Calculated properties

Task: estimate the PBE result for ZnCd3S2Se2 (Pm) (remark: doubtful).
Answer: static ε_r 11.8

Q: What does PET-MAD-S 1.6 (machine-learned potential) give for 2H-silicon carbide (P6_3mc)?
A: The enthalpy of formation is -0.33 eV per atom.
In the lab, SiC (β, cubic, F-43m) shows a formation enthalpy of -65.3 kJ/mol (298 K).

Task: estimate the PBE result for ZnMgSi2O6 (R3).
Answer: static ε_r 12.1

Task: estimate the PBEsol result for the (001) facet of niobium vanadium silicide (NbV2Si6) (C222) (19.2 Å film).
Answer: surface formation energy 2.46 J/m2

Q: What does PBEsol give for the (001) facet of Nb2ZrCN2 (I4/mmm) (13.3 Å film)?
A: The N(E) within ~0.2 eV of E_F is 0.371 states/eV per atom.

Task: estimate the SCAN result for Te substituting for As (next to 4 In) in In2GaAs2Sb (P3m1) (1 in 8) (remark: doubtful: it includes the strain energy of another functional's geometry).
Answer: energy of substitution 0.28 eV

Task: estimate the r2SCAN result for a neutral In-on-Au antisite in RbAu4In2 (I4/mcm) (28-atom cell).
Answer: N(E) within ~0.4 eV of E_F 0.343 states/eV per atom

Task: estimate the PBE result for a W-for-Zr substitution (next to 10 Si and 4 Zr) in hafnium zirconium silicide (HfZr3Si8) (C222) (11.1% W).
Answer: N(E) within ~0.4 eV of E_F 0.298 states/eV per atom